Computed values

HISS gives a near-interface Si dangling bond with two Si and one O back-bonds at SiO2 on Si-strained Si0.75Ge0.25(001) (Si0.75Ge0.25 side of interface 2, d = 0.8 Å) (remark: one site in one model; one charge is only metastable; the same calculation in HSE06 failed its lab check on Si and SiC) a transition level above valence band of Si0.75Ge0.25 (0/-1) of 1.46 eV.

r2SCAN meta-GGA gives a Si dangling bond (backed by two Ge and one O) near the interface of HfO2/SiO2 on Si0.75Ge0.25(001) strained to Si (0.4 Å into the Si0.75Ge0.25 from interface 4, the lower (001) face of Si0.75Ge0.25 against SiO2) (remark: one site in one model; the same calculation in HSE06 failed its lab check on Si and SiC) a transition level above valence band of Si0.75Ge0.25 (0/-1) of 0.48 eV.

HSE06 hybrid DFT predicts that a Si vacancy near the interface of pseudomorphic Si0.75Ge0.25 on Si(001) (3.4 Å into the Si from interface 1, at a site bonded to 4 Si) (remark: one site in one model; one charge is only metastable; this method missed its lab check) has a transition level above valence band of Si0.75Ge0.25 (+2/+1) of -0.16 eV, a transition level below conduction band of Si0.75Ge0.25 (+2/+1) of 1.07 eV, a transition level above valence band of Si (+2/+1) of 0.10 eV and a transition level below conduction band of Si (+2/+1) of 1.02 eV.